DFT results

Crystal & Space group & Case & Theory & Adsorption energy of F by HSE06+D4 [eV] \\
\hline
Sr2HfO4 & P42/ncm & (001) surface & the study of adsorption in HSE06+D4 (starting from r2SCAN's structures) & 0.76 \\
Y3AlO6 & Cmc21 & (110) surface, slab: large & the study of adsorption in HSE06+D4 (starting from r2SCAN's structures) & 0.606 \\
(010)-oriented Ca$_{2}$ZrO$_{4}$ surface & Pbam, #55 & - & the study of adsorption in HSE06+D4 (starting from r2SCAN's structures) & 0.891 \\
(001)-oriented SrZnO$_{2}$ surface & Pnma, #62 & - & the study of adsorption in HSE06+D4 (starting from r2SCAN's structures) & 0.248 \\
(10-1)-oriented SrCa(O$_{2}$)$_{2}$ surface & C2, #5 & - & the study of adsorption in HSE06+D4 (starting from r2SCAN's structures) & 0.711 \\
(013)-oriented Ba$_{6}$Y$_{2}$Al$_{4}$O$_{15}$ surface & P2/c, #13 & - & the study of adsorption in HSE06+D4 (starting from r2SCAN's structures) & -0.955 \\
Sr5CaO6 & C2/m & (131) surface & the study of adsorption in HSE06+D4 (starting from r2SCAN's structures) & 0.713 \\
Zn4InGaO7 & P63/mmc & (10-10) surface & the study of adsorption in HSE06+D4 (starting from r2SCAN's structures) & 1.312 \\
alpha-Ga2O3 & R-3c & (0001) surface, slab: large & the study of adsorption in HSE06+D4 (starting from r2SCAN's structures) & 1.63 \\
(130)-oriented Sr$_{2}$La$_{2}$O$_{5}$ surface & Cmcm, #63 & - & the study of adsorption in HSE06+D4 (starting from r2SCAN's structures) & 0.181 \\
(131)-oriented SrCa$_{5}$O$_{6}$ surface & C2/m, #12 & - & the study of adsorption in HSE06+D4 (starting from r2SCAN's structures) & 0.953 \\
(010)-oriented CaAl$_{2}$O$_{4}$ surface & P2$_{1}$/m, #11 & - & the study of adsorption in HSE06+D4 (starting from r2SCAN's structures) & 1.279 \\
(110)-oriented Sc$_{3}$Al$_{5}$O$_{12}$ surface & Ia-3d, #230 & - & the study of adsorption in HSE06+D4 (starting from r2SCAN's structures) & -0.694 \\
orthorhombic LaScO3 & Pnma & (010) surface & the study of adsorption in HSE06+D4 (starting from r2SCAN's structures) & -0.118 \\
(001)-oriented Ba$_{3}$Y$_{2}$O$_{6}$ surface & I4/mmm, #139 & - & the study of adsorption in HSE06+D4 (starting from r2SCAN's structures) & 0.582 \\